Computed values

formula; symmetry; case; functional; result
BaCuBSe₃; C2/m, monoclinic; at a pressure of 6 GPa; MACE-MPA-0 (machine-learned potential); volume 21.9 Å³/atom
Nb₃WB₄; Cm, monoclinic; -; PBEsol; lowest optical phonon at the zone centre (negative if imaginary) 181.0 cm⁻¹